Calculated properties

- NH₂- and NH-terminated a-Si₃N₄ (rearranged structure), one impact of a neutral 50 eV Ar atom, off-normal angle 75°, line of incidence missing H at 0.8 Å below the top by 0.93 Å and N at 1.4 Å below the top by 1.55 Å, substrate at 0 K, z measured downward from the highest host atom, z < 0 above: r²SCAN molecular dynamics (remark: one trajectory, not a mean; a learned potential made the glass) E_kin of the slab at 176.7 fs 3.31 eV